Computed values

formula	system	functional	remark	⁹¹Zr isotropic hyperfine coupling constant [MHz]
baddeleyite (zirconium(IV) oxide)	Ta<sub>Zr</sub>–O<sub>i</sub>, charge 0, spin 1/2, about C1 symmetry, nucleus: Zr with 8 O at 2.05 to 2.39 Å, 2.19 Å from the atom with the most spin	DD-PBE0 on HSE06 geometries	this charge is never the stable one; the isotropic part is numerically unsure by about 3 MHz; the isotropic part lacks core polarization	11.6